amorphous HfO2 with 6.7 OH per nm², reaction O-H* + HfI4 → O-HfI3* + HI at a full inhibitor layer of (dimethylamino)trimethylsilane (bound by SiMe3(NMe2) + H* → SiC3H9* + C2H7N; 2.5 per nm²), 1.19 nm² cell, gas at 10 Pa
functional: transition-state theory on r2SCAN+rVV10
remark: not checked against measurements; one patch of a glass that a learned potential made; with estimated vibrations
decadic logarithm of the rate constant for release of the gaseous product from the surface in s⁻¹ at 250 °C: 12.3
log10 of the reaction probability per surface collision at 250 °C: -9.9

non-crystalline SiO₂ with 4.1 surface OH groups per square nanometer, reaction O-H* + Ru(EtCp)2 → O-Ru(EtCp)* + EtCpH (Ru(EtCp)2 = bis(ethylcyclopentadienyl)ruthenium) at a full inhibitor layer of (dimethylamino)trimethylsilane (bound by SiMe3(NMe2) + H* → SiC3H9* + C2H7N; 2.8 per nm²), less one molecule per cell,, 1.45 nm² periodic slab, gas held at 10 Pa
functional: transition-state theory on r2SCAN+rVV10
remark: not checked against measurements; one patch of a glass that a learned potential made; the slab has a lower form; with estimated vibrations
decadic logarithm of the rate constant for release of the gaseous product from the surface in s⁻¹ at 250 °C: 7.9